DFT results

Calculations on La2NI2Br (Ibam, no. 72) with r2SCAN yield an E_form of -1.98 eV atom⁻¹.
Calculations on barium iodate (R3, no. 146) with optB86b-vdW yield a ρ_calc of 4.73 g/cm3 and a signed distance to the hull of all other phases (positive above) of 98 meV atom⁻¹. In experiments on Ba(IO3)2 (C2/c), the density is 5.23 g/cm³ (293 K).
With r2SCAN, we obtain for Ti4WSb (Cmmm, no. 65) a ρ_calc of 8.04 g/cm3, a signed distance to the hull of all other phases (positive above) of 166 meV atom⁻¹, a crystal binding energy relative to isolated atoms of 5.02 eV atom⁻¹ and a DOS at the Fermi level of 0.82 per eV per atom.
Calculations on CuAu-ordered CuGaS2 (P-4m2) (carriers: electrons) with a model fitted to full electron-phonon transport (PBEsol, on bands fitted to HSE06's, with spin-orbit coupling) yield a maximum n-type power factor (direction-averaged, from a model fitted to full matrix elements) of 9.3 μW/(cm K²).